{"formula": "ScInAlBP4", "sg": "Cm", "xc": "PBE", "remark": "doubtful: it includes the strain energy of another functional's geometry", "formation energy referenced to the Cm phases of In2AlBP4 and Sc2AlBP4 [meV/atom]": 1.378}